Calculated properties

Crystal  System  Theory  Remark  Result
Ga2O3 in the amorphous phase  O atom (bonded to 3 Ga; 3.15 Å from the defect) at an O vacancy (charge +2; the missing O was bonded to 3 Ga; nearest metals Ga at 2.1 Å, Ga at 2.4 Å, Ga at 3.0 Å, Ga at 3.2 Å and Ga at 3.5 Å)  r²SCAN  such values missed their lab check; a learned potential made the glass; the structure isn't a minimum in HSE06; includes a lasting rearrangement of the glass  quadrupole coupling C_Q of ¹⁷O 5.51 MHz; field-gradient asymmetry η 0.77
amorphous InGaZnO4 generated with a cooling rate of 270 K/ps  O atom (bonded to 2 In and 1 Zn; 2.78 Å from the defect) at an O vacancy holding one H (charge +1; as H on metal; the missing O was bonded to 1 In, 1 Ga and 2 Zn; nearest metals Ga at 1.9 Å, In at 2.2 Å, Zn at 2.3 Å, Zn at 2.5 Å and Zn at 3.6 Å)  HSE06 on r2SCAN geometries  such values missed their lab check; a learned potential made the glass; includes a lasting rearrangement of the glass  quadrupole coupling C_Q of ¹⁷O 5.73 MHz
a-InGaZnO (In:Ga:Zn = 3:1:2)  O atom (bonded to 3 In and 1 Zn; 3.50 Å from the defect) at interstitial H (charge -1; as H on metal; nearest metals In at 1.8 Å, Zn at 1.8 Å, In at 2.8 Å, Zn at 2.8 Å and Zn at 3.0 Å)  r²SCAN  such values missed their lab check; a learned potential made the glass; usually not the lowest form at this charge; includes a lasting rearrangement of the glass  quadrupole coupling C_Q of ¹⁷O 1.43 MHz; field-gradient asymmetry η 0.73
amorphous In-Ga-Zn oxide (In:Ga:Zn = 3:1:1)  O atom (bonded to 4 In; 2.66 Å from the defect) at an O vacancy holding one H (charge -1; as H on metal; the missing O was bonded to 3 In; nearest metals In at 1.8 Å, In at 1.9 Å, In at 2.1 Å, Ga at 3.5 Å and In at 3.7 Å)  LAK on r2SCAN geometries  such values missed their lab check; a learned potential made the glass; it may ionize in a larger cell; metals trap two of the electrons, and in HSE06 such forms are almost never as stable as charge +1  quadrupole coupling C_Q of ¹⁷O -3.34 MHz
a-InGaZnO (In:Ga:Zn = 2:2:1)  O atom (bonded to 2 In, 1 Ga and 1 Zn; 3.96 Å from the defect) at interstitial H (charge +1; as a hydroxyl; nearest metals Ga at 2.3 Å, Zn at 2.6 Å, Ga at 2.9 Å, In at 3.1 Å and Ga at 3.2 Å)  LAK on r2SCAN geometries  such values missed their lab check; a learned potential made the glass; includes a lasting rearrangement of the glass  quadrupole coupling C_Q of ¹⁷O 2.30 MHz
a-InGaZnO (In:Ga:Zn = 1:2:1)  O atom (bonded to 4 In at 2.05 to 2.28 Å), melt-quench model no. 3, without defects  HSE06 on r2SCAN geometries  such values missed their lab check; a learned potential made the glass  quadrupole coupling C_Q of ¹⁷O 2.09 MHz
amorphous In-Ga-Zn oxide (In:Ga:Zn = 1:1:2)  O atom (bonded to 2 Ga and 2 Zn at 1.81 to 2.44 Å), defect-free, quenched sample 2  HSE06 on r2SCAN geometries  such values missed their lab check; a learned potential made the glass  quadrupole coupling C_Q of ¹⁷O -3.01 MHz
amorphous InGaO_x (In/Ga = 1/2)  O atom (bonded to 1 In and 2 Ga; 2.71 Å from the defect) at an O vacancy holding one H (charge +1; as H on metal; the missing O was bonded to 4 Ga; nearest metals Ga at 1.8 Å, Ga at 2.0 Å, Ga at 2.2 Å, Ga at 2.2 Å and Ga at 3.3 Å)  LAK on r2SCAN geometries  such values missed their lab check; a learned potential made the glass  quadrupole coupling C_Q of ¹⁷O 4.54 MHz
a-InGaZnO (In:Ga:Zn = 1:4:1)  O atom (bonded to 3 Ga at 1.87 to 1.93 Å), melt-quench model no. 2, without defects  HSE06 on r2SCAN geometries  such values missed their lab check; a learned potential made the glass  quadrupole coupling C_Q of ¹⁷O 5.50 MHz
amorphous In-Ga-Zn oxide (In:Ga:Zn = 1:3:2)  O atom (bonded to 1 In, 1 Ga and 1 Zn; to 1 In, 2 Ga and 1 Zn without the defect; 3.15 Å from the defect) at an O vacancy holding one H (charge -1; as H on metal; the missing O was bonded to 1 In, 1 Ga and 1 Zn; nearest metals Zn at 1.5 Å, Ga at 1.6 Å, In at 2.4 Å, Ga at 3.1 Å and Zn at 3.3 Å)  r²SCAN  such values missed their lab check; a learned potential made the glass; the structure isn't a minimum in HSE06; metals trap two of the electrons, and in HSE06 such forms are almost never as stable as charge +1  quadrupole coupling C_Q of ¹⁷O -3.17 MHz; field-gradient asymmetry η 0.26
a-InGaZnO (In:Ga:Zn = 2:1:1)  O atom (bonded to 3 In and 1 Ga; 3.89 Å from the defect) at interstitial H (charge +1; as a hydroxyl; nearest metals Ga at 2.4 Å, In at 2.5 Å, Zn at 2.6 Å, In at 2.6 Å and Zn at 3.0 Å)  HSE06 on r2SCAN geometries  such values missed their lab check; a learned potential made the glass  quadrupole coupling C_Q of ¹⁷O 1.98 MHz
amorphous In-Ga oxide (In:Ga = 3:1)  O atom (bonded to 4 In at 2.13 to 2.59 Å), defect-free, quenched sample 1  LAK on r2SCAN geometries  such values missed their lab check; a learned potential made the glass  quadrupole coupling C_Q of ¹⁷O 3.66 MHz
amorphous GaZnO_x (Ga/Zn = 1/2)  O atom (bonded to 4 Zn; 3.91 Å from the defect) at interstitial H (charge -1; as H on metal; nearest metals Ga at 1.5 Å, Zn at 2.2 Å, Zn at 2.3 Å, Zn at 2.9 Å and Zn at 3.4 Å)  LAK on r2SCAN geometries  such values missed their lab check; a learned potential made the glass; usually not the lowest form at this charge  quadrupole coupling C_Q of ¹⁷O 1.83 MHz
amorphous InGaO_x (In/Ga = 1/5)  O atom (bonded to 1 In and 2 Ga; to 1 In and 3 Ga without the defect; 3.63 Å from the defect) at interstitial H (charge -1; as a hydroxyl; nearest metals Ga at 2.5 Å, In at 2.5 Å, Ga at 2.5 Å, Ga at 2.8 Å and In at 2.9 Å)  LAK on r2SCAN geometries  such values missed their lab check; a learned potential made the glass; metals trap two of the electrons, and in HSE06 such forms are almost never as stable as charge +1  quadrupole coupling C_Q of ¹⁷O -3.88 MHz
a-InGaZnO (In:Ga:Zn = 4:1:1)  O atom (bonded to 2 In and 1 Ga at 1.83 to 2.18 Å), melt-quench model no. 3, without defects  r2SCAN with semicore states  such values missed their lab check; a learned potential made the glass  quadrupole coupling C_Q of ¹⁷O 4.64 MHz
In2O3 in the amorphous phase  O atom (bonded to 4 In; 2.78 Å from the defect) at an O vacancy holding one H (charge +1; as H on metal; the missing O was bonded to 3 In; nearest metals In at 1.9 Å, In at 2.0 Å, In at 2.9 Å, In at 3.6 Å and In at 3.7 Å)  LAK on r2SCAN geometries  such values missed their lab check; a learned potential made the glass  quadrupole coupling C_Q of ¹⁷O 2.66 MHz